When MgPb₂ZnS₄ (space group I4̄) is calculated with GGA-PBEsol, the volume is 27 Å³/atom.